When B2 NdHg is calculated with LDA+U (remark: doubtful: the run may have ended in a false, metastable or unconverged electronic or spin state), the electronic DOS in a window of about ±0.4 eV centered on the Fermi energy is 0.732 states/eV per atom, the spin polarization near E_F is 14.15 % and the largest local spin magnetic moment μ_spin is 3.847 μ_B.
We ran DFT (PBEsol) on PdPtNi2Ge2 (P2_1/m, No. 11) ((2,2) superlattice) and found that its mean atomic volume is 13 Å³ per atom.
When Nb4Pt (R-3m) is calculated with DFT (PBEsol), the ΔH_f is -0.2 eV atom⁻¹.
We ran PET-MAD-S 1.6 (machine-learned potential) on ordered InSeTe0.5S0.5 (Cm, No. 8) ((1,1) superlattice) and found that its elastic Debye temperature θ_D is 169.7 K.
When Zn2HfSnO6 (R3, No. 146) ((1,1) superlattice) is calculated with optB86b-vdW+U, the conduction-band effective mass is 0.30 m₀.
We ran DFT-LDA on MgRuZn (Amm2, No. 38) and found that its electronic DOS in a window of about ±0.4 eV centered on the Fermi energy is 0.742 states/eV per atom.
We ran PET-OMat-S (machine-learned potential) on ordered Zr0.5Ti0.5MoMgC (P3m1, No. 156) ((1,1) superlattice) and found that its mean atomic volume is 16 Å³ per atom.
When MoPdCoNiGe2 (P4mm) (2 + 2 superlattice) is calculated with AM05 (remark: doubtful: it includes the strain energy of another functional's geometry), the ΔH_f is -0.3 eV atom⁻¹.